## scheelite-type BaWO4 (space group I41/a)
DFT (PBEsol) results
volume: 16.4 A^3/atom